DFT results

ZnAl2TiO6 (R3)
functional: DFT-LDA
remark: doubtful
conduction-band effective mass: 2.79 m₀

GaIn3S2Se2 (Cm)
functional: r²SCAN+D3(BJ)
conduction-band effective mass: 0.28 m₀

MgCdHgZnS4 (Pm)
functional: DFT (PBEsol)
conduction-band effective mass: 0.14 m₀

K2MgSiTe4 (I-4)
functional: DFT-LDA
conduction-band effective mass: 0.83 m₀